Simulation summary

Compound  Symmetry  Case  Method  Result
GeS2  #137  free-standing 2D crystal, layer count 1  HSE06@PBE  IP 6.31 eV
ordered In0.8Ga0.2Te  #12  -  PBEsol  calculated bandgap energy 0.00 eV
A7 Sb(11-20)  -  6.5 Å thick film  PBEsol  surface energy per unit area 0.51 J/m2
CoNi3Si8  #65  v_Ni^{0} (site 2 of 2), 24-atom host supercell  PBE  mean outward displacement of first-shell atoms from the defect site -0.066 Å; maximum atomic displacement in the host lattice 0.213 Å